Compound & System & Theory & Remark & Result \\
\hline
O-covered TiN(111) (1 ML O in the sites the next N layer would occupy), 1/3 of the O carrying H & reaction Ru(C6H6)(chd) → C12H13Ru* + H* (by C-H scission; Ru(C6H6)(chd) = (benzene)(1,3-cyclohexadiene)ruthenium), A = 0.93 nm² per cell & optB88-vdW//r2SCAN+rVV10 & not checked against measurements; other bonds change too & ΔE, separated reactants → adsorbed products 0.91 eV \\
wurtzite CoO(0001) with 5.7 bridging OH per nm² (a model of cobalt's native oxide), carrying the product of Ru(tmm)(CO)3 → C7H5O3Ru* + H* (by C-H scission, and then H2O leaves to the gas, taking the surface's OH with it) & reaction Ru(CO)3(C4H5)* + H2 → Ru(CO)2(C4H5)(H2)* + CO, A = 1.40 nm² per cell & rev-vdW-DF2//r2SCAN+rVV10 & not checked against measurements; the precursor's own reaction is doubtful; this method nearly closes the oxide's gap & ΔE, separated reactants → adsorbed products 0.72 eV; overall reaction energy, separated reactants to separated products 1.35 eV; desorption energy E$_{des}$ of the gas-phase product 0.62 eV \\